First-principles data

Within r²SCAN+rVV10 with PBEsol's Born charges and ε∞, Ca-substituted perovskite SrTiO3 (4 Ca on Sr sites per 8 formula units) (one quasi-random cell, (001) film clamped to the lattice of SrMoO3, space group Pm, pseudocubic axes a ≤ b, single domain at 0 K and fixed strain) (remark: this method missed its lab check; the perovskite cell's tilts and polarity may come from its cation order; for one orientation of the dopants; the cell is polar, so this may be a frozen ferroelectric's response; omits the quantum motion that keeps real SrTiO3 non-polar) is found to have a smallest principal static dielectric constant εs,min of 27.1, a middle eigenvalue of ε_static of 55.9 and a static dielectric constant εs (largest principal component) of 74.7.
Within LDA, Er/F co-substituted rutile TiO2 (1 Ti-site Er and 1 O-site F per 8 f.u.) (stress-free monoclinic cell (Cm), most stable ordering examined, axes of the rutile prototype with a ≤ b, constant-strain values for one domain at 0 K) (remark: the same calculation in r2SCAN+rVV10 missed its lab check; a very soft mode makes the permittivity uncertain along one axis; the cell is polar, so this may be a frozen ferroelectric's response; undoped rutile TiO2 comes out much too soft) is found to have a smallest principal static dielectric constant εs,min of 68.2, a middle eigenvalue of ε_static of 98.7 and a static dielectric constant εs (largest principal component) of 177.
the rutile phase of TiO2 ((101) film at +0.5% biaxial strain, space group P1, the ideal rutile cell's axes, single domain at 0 K and fixed strain) was studied in GGA-PBEsol (remark: the same calculation in r2SCAN+rVV10 missed its lab check; its symmetry isn't settled; undoped rutile TiO2 comes out much too soft), where its smallest principal static dielectric constant εs,min equals 229, its middle eigenvalue of ε_static equals 243 and its static dielectric constant εs (largest principal component) equals 780.
Within r²SCAN+rVV10 with PBEsol's Born charges and ε∞, a (100) superlattice of rutile TiO2 and SnO2 (3 and 1 cation planes in turn, stress-free, space group P2, the ideal rutile cell's axes, single domain at 0 K and fixed strain) (remark: this method missed its lab check; functionals disagree on whether it's polar; the cell is polar, so this may be a frozen ferroelectric's response; undoped rutile TiO2 comes out much too soft) is found to have a smallest principal static dielectric constant εs,min of 39.3, a middle eigenvalue of ε_static of 65.4 and a static dielectric constant εs (largest principal component) of 580.
a perovskite superlattice with SrTiO3 and BaTiO3 layered parallel to the (001) plane (3 and 1 cation planes in turn, stress-free, space group Cm, pseudocubic axes a ≤ b, single domain at 0 K and fixed strain) was studied in r²SCAN+rVV10 with PBEsol's Born charges and ε∞ (remark: this method missed its lab check; functionals disagree over twofold along one direction; the cell is polar, so this may be a frozen ferroelectric's response; its symmetry isn't settled; omits the quantum motion that keeps real SrTiO3 non-polar), where its smallest principal static dielectric constant εs,min equals 101, its middle eigenvalue of ε_static equals 217 and its static dielectric constant εs (largest principal component) equals 275.
TiO2 (anatase, 8 f.u.) with Ti partially replaced by 2 Sc and 2 Sb (energetically most favorable arrangement found, stress-free cell (P2221), referred to ideal anatase axes with a ≤ b, mechanically clamped single-domain response at 0 K) was studied in LDA (remark: the same calculation in r2SCAN+rVV10 missed its lab check), where its smallest principal static dielectric constant εs,min equals 17.0, its middle eigenvalue of ε_static equals 18.5 and its static dielectric constant εs (largest principal component) equals 19.5.
Within LDA, the anatase polymorph of TiO2 with 2 O-site vacancies and substitution of 4 Ti by Ga per 8 formula units (energetically most favorable arrangement found, stress-free cell (P1), referred to ideal anatase axes with a ≤ b, mechanically clamped single-domain response at 0 K) (remark: the same calculation in r2SCAN+rVV10 missed its lab check; the anatase cell is probably only metastable; the anatase cell is partly reconstructed) is found to have a smallest principal static dielectric constant εs,min of 13.0, a middle eigenvalue of ε_static of 18.5 and a static dielectric constant εs (largest principal component) of 22.2.
Within GGA-PBEsol, Ba-substituted perovskite SrTiO3 (1 Ba on Sr sites per 4 formula units) ((110) film at +2% biaxial strain, space group Pm, pseudocubic axes a ≤ b, single domain at 0 K and fixed strain) (remark: the same calculation in r2SCAN+rVV10 missed its lab check; for one orientation of the dopants; the cell is polar, so this may be a frozen ferroelectric's response; omits the quantum motion that keeps real SrTiO3 non-polar) is found to have a smallest principal static dielectric constant εs,min of 41.2, a middle eigenvalue of ε_static of 99.2 and a static dielectric constant εs (largest principal component) of 123.
Within r²SCAN+rVV10 with PBEsol's Born charges and ε∞, W-doped anatase TiO2 (2 W on Ti sites and 1 Ti vacancy per 8 formula units) (energetically most favorable arrangement found, stress-free cell (P2), referred to ideal anatase axes with a ≤ b, mechanically clamped single-domain response at 0 K) (remark: this method missed its lab check; the cell is polar, so this may be a frozen ferroelectric's response) is found to have a smallest principal static dielectric constant εs,min of 17.6, a middle eigenvalue of ε_static of 43.1 and a static dielectric constant εs (largest principal component) of 60.2.
perovskite SrTiO3 with 1 Sc for Ti and 1 F for O in 8 formula units (lowest arrangement found, stress-free, space group Cm, pseudocubic axes a ≤ b ≤ c, single domain at 0 K and fixed strain) was studied in LDA (remark: the same calculation in r2SCAN+rVV10 missed its lab check; a very soft mode makes the permittivity uncertain along one axis; the cell is polar, so this may be a frozen ferroelectric's response; omits the quantum motion that keeps real SrTiO3 non-polar), where its smallest principal static dielectric constant εs,min equals 161, its middle eigenvalue of ε_static equals 215 and its static dielectric constant εs (largest principal component) equals 495.
Within GGA-PBEsol, rutile TiO2 with 1 Ti replaced by Be and 1 oxygen vacancy in a supercell of 12 formula units (most stable configuration found, fully relaxed cell, P1 symmetry, parent rutile axes a ≤ b, monodomain response at 0 K and fixed strain) (remark: the same calculation in r2SCAN+rVV10 missed its lab check; a very soft mode makes the permittivity uncertain along one axis; the cell is polar, so this may be a frozen ferroelectric's response; undoped rutile TiO2 comes out much too soft) is found to have a smallest principal static dielectric constant εs,min of 87.0, a middle eigenvalue of ε_static of 102 and a static dielectric constant εs (largest principal component) of 265.
Within LDA, anatase TiO2:Ce (4 Ce_Ti per 8 f.u.) (one SQS supercell relaxed to zero stress, P21 symmetry, parent anatase axes, a ≤ b, clamped single-domain response at 0 K) (remark: the same calculation in r2SCAN+rVV10 missed its lab check; the anatase cell is probably only metastable; the anatase cell is partly reconstructed; functionals disagree on how polar it is; one mode may be slightly unstable) is found to have a smallest principal static dielectric constant εs,min of 23.8, a middle eigenvalue of ε_static of 24.6 and a static dielectric constant εs (largest principal component) of 37.4.
perovskite-phase SrTiO3 with 1 aluminum substituted for titanium and 1 hydrogen interstitial for every 8 formula units (stress-free P1 cell, most stable ordering found, pseudocubic frame with a ≤ b ≤ c, single-domain state at 0 K, strain held fixed) was studied in r²SCAN+rVV10 with PBEsol's Born charges and ε∞ (remark: this method missed its lab check; a very soft mode makes the permittivity uncertain along one axis; functionals disagree over twofold along one direction; the cell is polar, so this may be a frozen ferroelectric's response; omits the quantum motion that keeps real SrTiO3 non-polar), where its smallest principal static dielectric constant εs,min equals 116, its middle eigenvalue of ε_static equals 125 and its static dielectric constant εs (largest principal component) equals 520.
Within LDA, perovskite SrTiO3 with 4 Ba for Sr in 8 formula units (one quasi-random cell, (001) film at 0% biaxial strain, space group Cc, pseudocubic axes a ≤ b, single domain at 0 K and fixed strain) (remark: the same calculation in r2SCAN+rVV10 missed its lab check; functionals disagree over twofold along one direction; for one orientation of the dopants; the cell is polar, so this may be a frozen ferroelectric's response; omits the quantum motion that keeps real SrTiO3 non-polar) is found to have a smallest principal static dielectric constant εs,min of 144, a middle eigenvalue of ε_static of 320 and a static dielectric constant εs (largest principal component) of 324.
Within GGA-PBEsol, Hf-substituted perovskite SrTiO3 (1 Hf on Ti sites per 4 formula units) ((001) film coherently strained to SrMoO3, space group P1, pseudocubic axes a ≤ b, single domain, 0 K, constant strain) (remark: the same calculation in r2SCAN+rVV10 missed its lab check; for one orientation of the dopants; the cell is polar, so this may be a frozen ferroelectric's response; omits the quantum motion that keeps real SrTiO3 non-polar) is found to have a smallest principal static dielectric constant εs,min of 51.0, a middle eigenvalue of ε_static of 69.2 and a static dielectric constant εs (largest principal component) of 87.7.
TiO2:Hf (rutile, 1 Hf_Ti in 8 f.u.) ((001) epilayer, in-plane biaxial strain -2%, space group C2/m, rutile prototype axes a ≤ b, monodomain, strain clamped, T = 0 K) was studied in r²SCAN+rVV10 with PBEsol's Born charges and ε∞ (remark: this method missed its lab check; undoped rutile TiO2 comes out much too soft), where its smallest principal static dielectric constant εs,min equals 110, its middle eigenvalue of ε_static equals 191 and its static dielectric constant εs (largest principal component) equals 327.
(Y, Sb) co-doped rutile TiO2 with 1 Y and 1 Sb on Ti sites in 8 formula units (most stable configuration found, fully relaxed cell, C2 symmetry, parent rutile axes a ≤ b, monodomain response at 0 K and fixed strain) was studied in LDA (remark: the same calculation in r2SCAN+rVV10 missed its lab check; functionals disagree on whether it's polar; the cell is polar, so this may be a frozen ferroelectric's response; undoped rutile TiO2 comes out much too soft), where its smallest principal static dielectric constant εs,min equals 30.9, its middle eigenvalue of ε_static equals 58.3 and its static dielectric constant εs (largest principal component) equals 137.
Within r²SCAN+rVV10 with PBEsol's Born charges and ε∞, Ca3Zr2O7 in the Ruddlesden-Popper structure ((001) film at +2% biaxial strain, space group Cmc21, the ideal Ruddlesden-Popper cell's axes a ≤ b, single domain at 0 K and fixed strain) (remark: not checked against measurements) is found to have a smallest principal static dielectric constant εs,min of 19.7, a middle eigenvalue of ε_static of 32.5 and a static dielectric constant εs (largest principal component) of 33.4.
Within r²SCAN+rVV10 with PBEsol's Born charges and ε∞, rutile TiO2 with 1 Al for Ti and 1 interstitial H in 16 formula units (lowest arrangement found, stress-free, space group P1, the ideal rutile cell's axes a ≤ b, single domain at 0 K and fixed strain) (remark: this method missed its lab check; the rutile cell can't hold a distortion that may lower it; functionals disagree over twofold along one direction; the cell is polar, so this may be a frozen ferroelectric's response; undoped rutile TiO2 comes out much too soft) is found to have a smallest principal static dielectric constant εs,min of 112, a middle eigenvalue of ε_static of 145 and a static dielectric constant εs (largest principal component) of 237.
rutile TiO2 with 2 In for Ti and 2 Sb for Ti in 8 formula units (lowest arrangement found, stress-free, space group C2/m, the ideal rutile cell's axes a ≤ b, single domain at 0 K and fixed strain) was studied in r²SCAN+rVV10 with PBEsol's Born charges and ε∞ (remark: this method missed its lab check; a very soft mode makes the permittivity uncertain along one axis; functionals disagree over twofold along one direction; functionals disagree on whether it's polar; undoped rutile TiO2 comes out much too soft), where its smallest principal static dielectric constant εs,min equals 18.7, its middle eigenvalue of ε_static equals 26.1 and its static dielectric constant εs (largest principal component) equals 2270.
Within LDA, the rutile phase of TiO2 ((101) film strained 25% of the way to the lattice of SnO2, space group P21/c, the ideal rutile cell's axes, single domain at 0 K and fixed strain) (remark: the same calculation in r2SCAN+rVV10 missed its lab check; its symmetry isn't settled; undoped rutile TiO2 comes out much too soft) is found to have a smallest principal static dielectric constant εs,min of 265, a middle eigenvalue of ε_static of 354 and a static dielectric constant εs (largest principal component) of 990.
the perovskite phase of SrHfO3 (biaxially strained (110) film, ε = +2%, Pnma structure, apc ≤ bpc, single domain, clamped (constant strain), T = 0 K) was studied in LDA (remark: not checked against measurements), where its smallest principal static dielectric constant εs,min equals 27.4, its middle eigenvalue of ε_static equals 29.5 and its static dielectric constant εs (largest principal component) equals 40.3.
Within GGA-PBEsol, rutile TiO2 with 2 Ti replaced by Ga and 1 oxygen vacancy in a supercell of 8 formula units ((110) film with in-plane lattice fixed to IrO2, most favorable arrangement found, P1 symmetry, a ≤ b in the ideal rutile frame, one domain, fixed-cell response at 0 K) (remark: the same calculation in r2SCAN+rVV10 missed its lab check; for one orientation of the dopants; the cell is polar, so this may be a frozen ferroelectric's response; undoped rutile TiO2 comes out much too soft) is found to have a smallest principal static dielectric constant εs,min of 43.3, a middle eigenvalue of ε_static of 75.8 and a static dielectric constant εs (largest principal component) of 118.
rutile TiO2 with 2 Ti replaced by Sc and 1 oxygen vacancy in a supercell of 8 formula units (most stable configuration found, (110)-oriented film, 0% in-plane biaxial strain, Imm2 symmetry, axes of the ideal rutile cell (a ≤ b), monodomain at 0 K and fixed strain) was studied in r²SCAN+rVV10 with PBEsol's Born charges and ε∞ (remark: this method missed its lab check; for one orientation of the dopants; undoped rutile TiO2 comes out much too soft), where its smallest principal static dielectric constant εs,min equals 19.1, its middle eigenvalue of ε_static equals 39.3 and its static dielectric constant εs (largest principal component) equals 55.7.
Within GGA-PBEsol, Ca-substituted perovskite BaTiO3 (1 Ca on Ba sites per 8 formula units) (stress-free, space group Cm, pseudocubic axes a ≤ b ≤ c, single domain at 0 K and fixed strain) (remark: the same calculation in r2SCAN+rVV10 missed its lab check; functionals disagree over twofold along one direction; functionals give different space groups; the cell is polar, so this may be a frozen ferroelectric's response) is found to have a smallest principal static dielectric constant εs,min of 32.4, a middle eigenvalue of ε_static of 108 and a static dielectric constant εs (largest principal component) of 141.
rocksalt MgO with 8 Mg replaced by Sr in a supercell of 16 formula units (single SQS cell clamped at its stress-free shape and volume, P1 space group, pseudocubic setting with a ≤ b ≤ c, one domain, T = 0 K) was studied in r²SCAN+rVV10 with PBEsol's Born charges and ε∞ (remark: this method missed its lab check; r2SCAN+rVV10 misses the rise in permittivity seen in real (Be,Mg)O films), where its smallest principal static dielectric constant εs,min equals 11.9, its middle eigenvalue of ε_static equals 13.5 and its static dielectric constant εs (largest principal component) equals 15.3.
rutile TiO2 with 2 Ti replaced by Al and 1 oxygen vacancy in a supercell of 8 formula units (lowest-energy configuration found, (110) film under +2% biaxial strain, space group Cm, ideal rutile axes with a ≤ b, single domain at 0 K and constant strain) was studied in GGA-PBEsol (remark: the same calculation in r2SCAN+rVV10 missed its lab check; the cell is polar, so this may be a frozen ferroelectric's response; undoped rutile TiO2 comes out much too soft), where its smallest principal static dielectric constant εs,min equals 34.3, its middle eigenvalue of ε_static equals 49.7 and its static dielectric constant εs (largest principal component) equals 66.5.
TiO2 (anatase, 8 f.u.) with Ti partially replaced by 1 Al and 1 P (energetically most favorable arrangement found, stress-free cell (P1), referred to ideal anatase axes with a ≤ b, mechanically clamped single-domain response at 0 K) was studied in r²SCAN+rVV10 with PBEsol's Born charges and ε∞ (remark: this method missed its lab check; the cell is polar, so this may be a frozen ferroelectric's response), where its smallest principal static dielectric constant εs,min equals 17.9, its middle eigenvalue of ε_static equals 30.8 and its static dielectric constant εs (largest principal component) equals 42.3.
Within GGA-PBEsol, rutile TiO2 with 2 Ti replaced by Al and 1 oxygen vacancy in a supercell of 16 formula units (lowest-energy configuration found, (001) film under -1% biaxial strain, space group Cm, ideal rutile axes with a ≤ b, single domain at 0 K and constant strain) (remark: the same calculation in r2SCAN+rVV10 missed its lab check; the rutile cell can't hold a distortion that may lower it; a very soft mode makes the permittivity uncertain normal to the film; functionals disagree on whether it's polar; the cell is polar, so this may be a frozen ferroelectric's response; undoped rutile TiO2 comes out much too soft) is found to have a smallest principal static dielectric constant εs,min of 67.7, a middle eigenvalue of ε_static of 126 and a static dielectric constant εs (largest principal component) of 740.
Within r²SCAN+rVV10 with PBEsol's Born charges and ε∞, perovskite SrTiO3 with 1 Hf for Ti in 4 formula units ((111) film at -2% biaxial strain, space group P1, pseudocubic axes a ≤ b ≤ c, single domain at 0 K and fixed strain) (remark: this method missed its lab check; for one orientation of the dopants; the cell is polar, so this may be a frozen ferroelectric's response; omits the quantum motion that keeps real SrTiO3 non-polar) is found to have a smallest principal static dielectric constant εs,min of 64.7, a middle eigenvalue of ε_static of 168 and a static dielectric constant εs (largest principal component) of 338.
Within GGA-PBEsol, a TiO2/SiO2 superlattice (anatase structure, (001) orientation) (3 and 1 cation planes in turn, stress-free, space group C2, the ideal anatase cell's axes a ≤ b, single domain at 0 K and fixed strain) (remark: the same calculation in r2SCAN+rVV10 missed its lab check) is found to have a smallest principal static dielectric constant εs,min of 14.6, a middle eigenvalue of ε_static of 21.0 and a static dielectric constant εs (largest principal component) of 24.4.
Ca-substituted perovskite SrTiO3 (5 Ca on Sr sites per 8 formula units) (one quasi-random cell, stress-free, space group Pm, pseudocubic axes a ≤ b ≤ c, single domain at 0 K and fixed strain) was studied in LDA (remark: the same calculation in r2SCAN+rVV10 missed its lab check; the perovskite cell's tilts and polarity may come from its cation order; the cell is polar, so this may be a frozen ferroelectric's response; omits the quantum motion that keeps real SrTiO3 non-polar), where its smallest principal static dielectric constant εs,min equals 140, its middle eigenvalue of ε_static equals 189 and its static dielectric constant εs (largest principal component) equals 211.